DFT results

crystal & symmetry & case & method & remark & result \\
\hline
Ga$_{3}$Al$_{4}$P$_{6}$As & R3m & Pb-on-Ga substitution (next to 4 P), substitution level 1/9 & M11 & - & maximum local spin moment 0.113 Bohr magnetons \\
MnFePtNi$_{3}$ (110) & P4mm & 7.4-Å-thick slab & SOGGA & - & net spin moment 1.46 μB per atom \\
Zr$_{2}$TiSe$_{6}$ & P$\bar{3}$1m & ultrathin sheet, 1-layer slab & HSE06+D3 & - & calculated direct band gap 1.381 eV \\
Sc$_{2}$In$_{3}$GaN$_{6}$ & C2/m & - & HSE06 & - & calculated bandgap energy 1.49 eV \\
BaMnIrAs$_{2}$ & I$\bar{4}$m2 & neutral Ba vacancy, simulation box of 25 atoms & r2SCAN & not the ground state & density of states N(E) averaged over approximately E$_{F}$ ± 0.4 eV 0.585 states/eV per atom; spin polarization around the Fermi energy 22.62 %; total magnetization of the cell 13.96 Bohr magnetons; maximum local spin moment 3.534 Bohr magnetons \\
ZrTiSnS$_{6}$ & - & ultrathin sheet & TM & - & EA 5.86 eV \\
MnFe$_{2}$Ni$_{3}$ (100) & C2/m & 7.4-Å-thick slab & r2SCAN+rVV10 & - & density of states N(E) averaged over approximately E$_{F}$ ± 0.2 eV 0.803 states/eV per atom; spin polarization around the Fermi energy -56.76 %; maximum local spin moment 3.713 Bohr magnetons \\
SrScSb & P4/nmm & Ti-on-Sc substitution, substitution level 1/8 & PBEsol & doubtful & spin polarization around the Fermi energy 7.87 %; total magnetization of the cell 0.115 Bohr magnetons; maximum local spin moment 1.414 Bohr magnetons \\
Ba$_{6}$PtAu$_{2}$Zn & R3 & neutral Au vacancy (next to 6 Ba and 1 Pt), simulation box of 30 atoms & r2SCAN & - & average outward relaxation of the first-neighbor shell around the defect 0.029 angstrom; maximum atomic displacement in the host lattice 0.089 angstrom \\
Zr$_{3}$Al$_{2}$ (100) & P4$_{2}$/mnm & 15.2-Å-thick slab & PBEsol & - & density of states N(E) averaged over approximately E$_{F}$ ± 0.2 eV 1.159 states/eV per atom \\
Y3In4 & R-3 & Cd substituting for In (8-fold site), 1 in 16 & mBEEF & doubtful: it includes the strain energy of another functional's geometry & substitution energy E$_{sub}$ 0.37 eV \\
TlInTiF$_{6}$ & Cm & neutral F vacancy (site 3 of 4), 36 atoms per supercell, pure elements as reference & SevenNet-0 (machine-learned potential) & - & energy of formation 4.08 eV \\
Ti2Rh3 & - & (001) film, about 8 Å thick, with Ni for the outermost Rh & r2SCAN+SOC & - & WF 4.98 eV \\
LiCl & F-43m & - & r2SCAN & - & cell parameter a 5.467 angstrom \\
Ruddlesden–Popper Sr$_{3}$Ti$_{2}$O$_{7}$ & - & Hf-on-Sr substitution (9-fold site), 8.33% Hf doping & r2SCAN & doubtful: the moment doesn't fit the electron count, so bands are partly filled on this k-mesh & total magnetization of the cell 1.556 Bohr magnetons; maximum local spin moment 0.207 Bohr magnetons \\
Mg$_{3}$Zr$_{4}$ (001) & I4/mmm & 16.9-Å-thick slab & r2SCAN & - & WF 3.35 eV \\
Mn$_{2}$CoAl & P4mm & - & r2SCAN & - & density of states N(E) averaged over approximately E$_{F}$ ± 0.4 eV 0.657 states/eV per atom; spin polarization around the Fermi energy -21.94 %; maximum local spin moment 3.398 Bohr magnetons \\
ordered Hf$_{0.625}$Zr$_{0.375}$C & P3m1 & neutral C vacancy (site 8 of 8), simulation box of 48 atoms & PBEsol & - & density of states N(E) averaged over approximately E$_{F}$ ± 0.4 eV 0.212 states/eV per atom \\
Ir$_{4}$CuGa$_{3}$ & I4/mmm & - & PBEsol & - & density of states N(E) averaged over approximately E$_{F}$ ± 0.4 eV 0.383 states/eV per atom \\
MnCo$_{4}$Ge$_{6}$ (001) & I$\bar{4}$2m & 4.3-Å-thick slab & r2SCAN & doubtful & WF 5.02 eV \\
TiCoGeSi & Pmn2$_{1}$ & - & PBEsol & - & atomic volume 13.3 Å³/atom \\
Pd$_{6}$BBi$_{2}$ (111) & Fm$\bar{3}$m & 9.6-Å-thick slab & PBEsol & - & WF 4.60 eV \\
LaRh4Ge2 & P42/mnm & (001) surface, 9.7 Å film & HSE06 & - & WF 4.02 eV \\
ordered Al$_{0.25}$In$_{0.75}$N & Amm2 & - & PBEsol & - & B$_{0}$ 136 GPa \\
SnCuAg2Se4 & I-4, tetragonal & neutral interstitial Ag (Ag_i), 32 atoms per supercell & r2SCAN & - & density of states N(E) averaged over approximately E$_{F}$ ± 0.4 eV 0.481 states/eV per atom \\
La$_{3}$ZnIn$_{2}$ & P4/mmm & - & PET-OMat-S (machine-learned potential) & - & E$_{form}$ -0.46 eV atom⁻¹ \\
CaCoSi & P4/nmm & Au-on-Co substitution, substitution level 1/8 & HSE06 & - & density of states N(E) averaged over approximately E$_{F}$ ± 0.4 eV 0.318 states/eV per atom \\
YZr$_{3}$C$_{2}$S$_{2}$ & P3m1 & - & r2SCAN & - & density of states N(E) averaged over approximately E$_{F}$ ± 0.2 eV 0.354 states/eV per atom \\
La$_{3}$Cu$_{8}$Zn & P3m1 & neutral Zn-on-Cu antisite (next to 6 Cu, 5 La and 1 Zn), 36 atoms per supercell, pure elements as reference & PET-OMat-S (machine-learned potential) & - & energy of formation -0.31 eV \\
BaZnBiSb (100) & I4/mmm & 9.1-Å-thick slab & HISS & doubtful: it includes the strain energy of another functional's geometry & surface energy per unit area 0.45 J/m² \\
Na$_{2}$TiO$_{3}$ (001) & C2/c & 10.0-Å-thick slab & LAK & doubtful: it includes the strain energy of another functional's geometry & surface energy per unit area 1.17 J/m² \\
Be$_{2}$SnSiAs$_{4}$ & I$\bar{4}$ & Cu-on-Be substitution (site 2 of 2), substitution level 1/10 & r2SCAN+SOC & doubtful: it includes the strain energy of another functional's geometry & substitution energy E$_{sub}$ 1.11 eV \\